Q: What does RPBE ΔSCF on r2SCAN+rVV10 geometries give for a C atom (in C2H5S; bonded to 2 H, C and S) of reacted EtSH (split into C2H5S (on Si) and H (on Si)) on bare NiSi(010), in the setting Pnma, whose b is the shortest axis (coverage 0.89 per nm²) (remark: not checked against measurements; the thin slab distorts; the surface is metastable, as it has a lower form; other products may be lower)?
A: The core-level C 1s binding-energy shift (relative to C bonded to 2 H, C and S in gaseous EtSH, after adding the adsorbate-free surface's work function) is -1.97 eV.

Task: estimate the HSE06 ΔSCF on r2SCAN geometries result for S on C's site in C (space group Fd-3m) (charge 0, atom: C with 3 C at 1.44 to 1.55 Å and 1 S at 1.71 Å, 1.7 Å from the defect) (remark: such values missed their lab check).
Answer: core-level C 1s binding-energy shift (relative to the perfect crystal) -1.56 eV

Q: What does r2SCAN ΔSCF on r2SCAN+rVV10 geometries give for a C atom (bonded to H and 2 C, and to Ru of the surface) of intact adsorbed hexafluoroacetylacetone (enol) on bare Ru(0001) (coverage 0.99 per nm²) (remark: not checked against measurements)?
A: The core-level C 1s binding-energy shift (relative to C bonded to H and 2 C in gaseous Hhfac, after adding the adsorbate-free surface's work function) is -2.40 eV, the initial-state part of the C 1s shift (relative to C bonded to H and 2 C in gaseous Hhfac, after adding the adsorbate-free surface's work function) is 0.69 eV and the final-state (screening) part of the C 1s shift (relative to C bonded to H and 2 C in gaseous Hhfac, after adding the adsorbate-free surface's work function) is -3.09 eV.

Q: What does HSE06 ΔSCF on r2SCAN+rVV10 geometries give for a C atom (in C9H24HfN3; bonded to 3 H and N; one of 3 alike) of the adsorbed product of the step N-H* + Hf(NEtMe)4 → N-Hf(NEtMe)3* + HNEtMe on NH<sub>2</sub>/H-terminated Si(100)-(2×1) (one of each per dimer, all NH<sub>2</sub> on the same side of the dimer row) (surface coverage 0.85 nm⁻²) (remark: not checked against measurements; the product may have lower forms)?
A: The core-level C 1s binding-energy shift (relative to C bonded to 3 H and N in gaseous Hf(NEtMe)4) is -1.10 eV.

Q: What does r2SCAN ΔSCF on r2SCAN+rVV10 geometries give for a C atom (in C4H12NO3Si; bonded to 3 H and Si; one of 2 alike) of the adsorbed product of the step O-SiMe2(NMe2)* + O3 → O-SiMe2(NMeCH2-OOOH)* (earlier: SiMe2(NMe2)2 binds at O-H and loses NMe2 as HNMe2) on α-cristobalite SiO2(101) with 4.9 single silanols per nm² (coverage 0.61 per nm²) (remark: not checked against measurements; the product may have lower forms)?
A: The core-level C 1s binding-energy shift (relative to C bonded to 3 H and Si in gaseous SiMe2(NMe2)2) is 0.22 eV, the initial-state part of the C 1s shift (relative to C bonded to 3 H and Si in gaseous SiMe2(NMe2)2) is 0.76 eV and the final-state (screening) part of the C 1s shift (relative to C bonded to 3 H and Si in gaseous SiMe2(NMe2)2) is -0.54 eV.

Q: What does HSE06 ΔSCF on r2SCAN+rVV10 geometries give for a C atom (in C6H18N3Sn; bonded to 3 H and N; one of 6 alike) of the adsorbed product of the step O-H* + Sn(NMe2)4 → O-Sn(NMe2)3* + HNMe2 on hydroxylated wurtzite ZnO(0001), with 5.6 bridging OH per nm² (coverage 0.92 per nm²) (remark: not checked against measurements; the slab has an unscreened polarization field; the product may have lower forms)?
A: The core-level C 1s binding-energy shift (relative to C bonded to 3 H and N in gaseous Sn(NMe2)4) is -2.00 eV.

Q: What does RPBE ΔSCF on r2SCAN+rVV10 geometries give for a C atom (in C4H13AlN; bonded to 2 H, N and C) of reacted AlH3(NEtMe2) (split into C4H13AlN (on Cu) and H (on Cu)) on bare Cu(111) (coverage 1.14 per nm²) (remark: not checked against measurements; other products may be lower; the hole is probably overscreened in this small cell)?
A: The core-level C 1s binding-energy shift (relative to C bonded to 2 H, N and C in gaseous AlH3(NEtMe2), after adding the adsorbate-free surface's work function) is -0.98 eV.

Q: What does PBEsol ΔSCF on r2SCAN+rVV10 geometries give for a C atom (in C2H6N; bonded to 3 H and N; C-N 1.48 Å) of the adsorbed product of the step SiMe3(NMe2) → SiMe3* + NMe2* on bare (-111) surface of monoclinic HfO<sub>2</sub> (surface coverage 0.76 nm⁻²) (remark: not checked against measurements; the product may have lower forms)?
A: The core-level C 1s binding-energy shift (relative to C bonded to 3 H and N in gaseous SiMe3(NMe2)) is -0.44 eV.

Task: estimate the r2SCAN ΔSCF on r2SCAN+rVV10 geometries result for a C atom (bonded to H, 2 C and Hf; one of 5 alike) of intact adsorbed HfCp(NMe2)3 on amorphous InGaZnO<sub>4</sub> with a surface OH density of 6.9 nm⁻² (surface coverage 0.86 nm⁻²) (remark: not checked against measurements; one small patch, and a learned potential made the glass; the surface is metastable, as it has a lower form).
Answer: core-level C 1s binding-energy shift (relative to C bonded to H, 2 C and Hf in gaseous HfCp(NMe2)3) -0.41 eV, initial-state part of the C 1s shift (relative to C bonded to H, 2 C and Hf in gaseous HfCp(NMe2)3) 0.54 eV and final-state (screening) part of the C 1s shift (relative to C bonded to H, 2 C and Hf in gaseous HfCp(NMe2)3) -0.95 eV

Q: What does RPBE ΔSCF on r2SCAN+rVV10 geometries give for a C atom (in C6H5S; bonded to 2 C and S, and to Mo of the surface) of reacted PhSH (split into C6H5S (on Mo) and H (on Mo)) on bare (110)-oriented molybdenum surface (surface coverage 0.89 nm⁻²) (remark: not checked against measurements; other products may be lower)?
A: The core-level C 1s binding-energy shift (relative to C bonded to 2 C and S in gaseous PhSH, after adding the adsorbate-free surface's work function) is -2.09 eV.

Q: What does PBEsol ΔSCF on r2SCAN+rVV10 geometries give for a C atom (bonded to 3 H and N; one of 8 alike) of intact adsorbed Zr(NMe2)4 on hydroxyl-terminated α-Al<sub>2</sub>O<sub>3</sub>(0001) at a bridging OH coverage of 15.3 nm⁻² (surface coverage 0.73 nm⁻²) (remark: not checked against measurements)?
A: The core-level C 1s binding-energy shift (relative to C bonded to 3 H and N in gaseous Zr(NMe2)4) is -1.14 eV.

Q: What does PBEsol ΔSCF on r2SCAN+rVV10 geometries give for a C atom (in C2F3O2; bonded to 3 F and C) of reacted CF3COOH (split into C2F3O2 (on Ir) and H (on O)) on Ir(111)-(2×2)-O (θ = 1/4, fcc sites) (surface coverage 0.98 nm⁻²) (remark: not checked against measurements; other products may be lower)?
A: The core-level C 1s binding-energy shift (relative to C bonded to 3 F and C in gaseous CF3COOH, after adding the adsorbate-free surface's work function) is -1.57 eV.

Task: estimate the RPBE ΔSCF on r2SCAN+rVV10 geometries result for a C atom (bonded to 3 H and Al) of intact adsorbed AlMeCl2 on clean NiAl(110) slab (surface coverage 1.08 nm⁻²) (remark: not checked against measurements).
Answer: core-level C 1s binding-energy shift (relative to C bonded to 3 H and Al in gaseous AlMeCl2, after adding the adsorbate-free surface's work function) -2.57 eV

Q: What does r2SCAN ΔSCF on r2SCAN+rVV10 geometries give for a C atom (in C2H3O2; bonded to 2 O and C) of reacted acetic acid (split into C2H3O2 (on Y) and H (on O)) on Y<sub>2</sub>O<sub>3</sub>(111) (bixbyite, clean surface) (surface coverage 0.52 nm⁻²) (remark: not checked against measurements; other products may be lower; less sure, as electrons probably drifted into a level that the hole pulls down)?
A: The core-level C 1s binding-energy shift (relative to C bonded to 2 O and C in gaseous AcOH) is -1.68 eV and the final-state (screening) part of the C 1s shift (relative to C bonded to 2 O and C in gaseous AcOH) is -1.86 eV.

Q: What does PBEsol ΔSCF on r2SCAN+rVV10 geometries give for a C atom (bonded to 2 H, O and C) of intact adsorbed EtOH on clean, distorted cubic TaN(100) surface (surface coverage 0.65 nm⁻²) (remark: not checked against measurements; the thin slab distorts; the surface is metastable, as it has a lower form; the slab is probably too thin, so it may be 0.4 eV off; the hole is probably overscreened in this small cell)?
A: The core-level C 1s binding-energy shift (relative to C bonded to 2 H, O and C in gaseous EtOH, after adding the adsorbate-free surface's work function) is -1.21 eV.

Task: estimate the r2SCAN ΔSCF on HSE06 geometries result for a C atom (bonded to 2 O at 1.37 to 1.39 Å and 2 Si at 1.90 to 1.92 Å; bonded to the added O; 0.5 Å into the 4H-SiC from the interface at the C face (000-1) of 4H-SiC) at interstitial O (charge 0; 0.5 Å into the 4H-SiC from the interface at the C face (000-1) of 4H-SiC) in a stack of nitrided SiO2 on the polar faces of 4H-SiC (remark: atoms' shifts narrowly missed their lab check; one small model of the interface; a lower structure may be missing).
Answer: core-level C 1s binding-energy shift (relative to the mean line inside the 4H-SiC without the defect) 3.84 eV